DFT results

We ran PBEsol on a neutral native Ba interstitial in Ba2MgZn3Ga4 in P-4m2, No. 115 (30 atoms per supercell) and found that its density of states within about 0.4 eV of the Fermi level is 0.436 states/eV per atom.
We ran HSE06 on Ga substituting for Pt in A15 V3Pt in Pm-3n (1 in 8) and found that its density of states within about 0.4 eV of the Fermi level is 0.640 states/eV per atom.
We ran rev-vdW-DF2 on HfPtSi in P21/m and found that its density of states within about 0.4 eV of the Fermi level is 0.285 states/eV per atom.
When HfNb2CN2 in I4mm, No. 107 is calculated with r2SCAN+SOC, the density of states within about 0.4 eV of the Fermi level is 0.277 states/eV per atom.
We ran r²SCAN on Cd substituting for In in Pd2ZnIn in P4/mmm (1 in 8) and found that its density of states within about 0.4 eV of the Fermi level is 0.358 states/eV per atom.
We ran BEEF-vdW on Fe15GaAl4 in P4/mmm, No. 123 and found that its density of states within about 0.4 eV of the Fermi level is 0.628 states/eV per atom, its spin polarisation near the Fermi level is -40.33 % and its largest spin moment on one atom is 2.369 μB.
When Co2ZrGe2 in Fmmm, No. 69 is calculated with PBEsol, the density of states within about 0.4 eV of the Fermi level is 0.703 states/eV per atom, the shear modulus (Hill average) is 87.77 GPa, the Young's modulus (Hill average) is 226.3 GPa, the Poisson's ratio (Hill average) is 0.289, the longitudinal speed of sound in a polycrystal is 5.973 km/s and the transverse speed of sound in a polycrystal is 3.251 km/s.
When a neutral native Sr interstitial in SrMgIrO6 in P312, No. 149 (27 atoms per supercell) is calculated with HSE06 (remark: doubtful: the run may have ended in a false, metastable or unconverged electronic or spin state), the density of states within about 0.4 eV of the Fermi level is 0.269 states/eV per atom.